Simulation summary

| Formula | Symmetry | Case | Functional | Remark | Nearest-neighbor Cr-Te distance (charge state -1) [Å] | Distance of the Cr atom from the lattice site, charge -1 [Å] |
|---|---|---|---|---|---|---|
| rhombohedral antimony telluride | R-3m, no. 166 | Cr-on-Sb substitution | DD-RSH-CAM | this charge state isn't settled | 2.85 | 0.19 |